First-principles data

r²SCAN+rVV10 run on bare Cu(100) slab, reaction MoCl5 → MoCl4* + Cl* at a full inhibitor layer of (dimethylamino)trimethylsilane (bound by SiMe3(NMe2) → SiC5H14N* + ½ H2; 2.0 per nm²), 1.01 nm² periodic slab model (remark: an unconfirmed saddle) finished: Bader net atomic charge of the reacting Cu at the saddle point = 0.14 e, Bader net atomic charge of the reacting Mo at the saddle point = 1.70 e, Bader net atomic charge of the reacting Cl at the saddle point = -0.59 e